oxidative attack of H2O2 on the In–P bond of the In(OH)2(H2O)–PH2 cluster model of InP in water, stepwise oxidation mechanism, 3 additional explicit waters, etchant concentration 1 mol/L
functional: ωB97M-V/SMD//B3LYP-D4
remark: this method missed its lab check; B3LYP-D4 and ωB97M-V disagree, so the saddle may be misplaced; probably too high, as this functional overestimates saddles with a long O-O bond; the metal has fewer neighbors than in many solids, so may react far more easily than its film; the metal may hold too few waters; ωB97M-V's barriers on metals are below measured ones
continuum solvation part of the Gibbs energy barrier at 25 °C: -53.6 kJ/mol